DFT results

Within r²SCAN, K on Ga's site in zinc-blende GaP [F-43m] is found to have a nearest-neighbour K–P distance, charge state 0 of 2.78 Å, a magnitude of the K displacement from its lattice site for defect charge 0 of 1.21 Å, a nearest-neighbour K–P distance, charge state -1 of 2.70 Å, a magnitude of the K displacement from its lattice site for defect charge -1 of 1.08 Å, a nearest-neighbour K–P distance, charge state -2 of 2.73 Å and a magnitude of the K displacement from its lattice site for defect charge -2 of 0.96 Å.